Computed values

r2SCAN meta-GGA run on amorphous InGaZnO4 (cooled at 270 K/ps), Zn atom (bonded to 4 O at 1.94 to 2.10 Å), defect-free, quenched sample 3 (remark: such values missed their lab check; a learned potential made the glass) finished: quadrupole coupling C_Q of ⁶⁷Zn = 25.1 MHz, field-gradient asymmetry η = 0.38